Calculated properties

According to a mean-field microkinetic model on r²SCAN+rVV10//rev-vdW-DF2 (worse than guessing on published processes), two-step (AB) thermal ALD of Ir on single-crystal Ir(111), A = IrH(PF3)4, B = O2 (doses: 10 Pa for 2 s then 100 Pa for 10 s, with 5 s purges) (remark: this model missed its lab check; the window has gaps; near this end, growth that counts as self-limited may still rise with the dose) has an ALD process window, max. temperature (50–400 °C scanned) of 400 °C.